DFT results

| crystal | space group | functional | result |
|---|---|---|---|
| W3CrAg2Sc2O16 | No. 115 | HSE06 | ρ 5.940 g/cc; mean nearest-neighbour distance 1.828 Å; lattice parameter along the a axis 7.199 Å; cell parameter along the c axis 6.286 Å; avg. distance from Cr to its 4 NNs 1.635 Å; avg. distance from W to its 4 NNs 1.781 Å |
| AgSbH5F | I4mm | r2SCAN | ρ 3.871 g/cc; mean nearest-neighbour distance 1.857 Å; lattice parameter along the a axis 5.179 Å; cell parameter along the c axis 8.112 Å; mean F NN distance 2.036 Å; mean H NN distance 1.829 Å |
| Ta2ScLaO8 | No. 3 | HSE06 | ρ 7.280 g/cc; mean nearest-neighbour distance 1.975 Å; lattice parameter along the a axis 5.094 Å; cell length b 5.731 Å; cell parameter along the c axis 5.279 Å; β (conventional cell) 94.25 deg |
| IrZrSb | No. 111 | r2SCAN | ρ 10.35 g/cc; mean nearest-neighbour distance 2.747 Å; lattice parameter along the a axis 6.448 Å; cell parameter along the c axis 6.255 Å; avg. distance from Zr to its 4 NNs 2.754 Å |